compound, symmetry, system, method, formation enthalpy [eV]
Ti4InN, Cmcm, "neutral Ti vacancy, site 8f at 0 0.2 0.5, Ti-rich", DFT (r2SCAN), 1.5
CdZn₂S₃, Cc, "neutral zinc vacancy, site 4a at 0.0 0.25 0.5, Zn-rich", DFT (r2SCAN), 4.5